Formula & Case & Method & Remark & Transition-state energy relative to that on the clean surface, both referenced to the gas phase [eV] \\
\hline
dissociation of adsorbed (CH3)2NNH2 into adsorbed N(CH3)2 and adsorbed NH2 on Ru(0001) bearing 0.6 p-cymene molecules per nm² & 1.59 nm² cell, cymene: p-cymene & r2SCAN+rVV10//rev-vdW-DF2 & the same calculation in rev-vdW-DF2 missed its lab check on clean surfaces' barriers; the clean surface's cell may differ in width & 0.33 \\
elementary step MoOCl4* → MoOCl3* + Cl* on Al-covered Mo(110) with 14.3 preadsorbed Al atoms per nm² & slab cell with a surface area of 1.12 nm² & r2SCAN+rVV10//rev-vdW-DF2 & the same calculation in rev-vdW-DF2 missed its lab check on clean surfaces' barriers; the clean surface's value is doubtful & 2.17 \\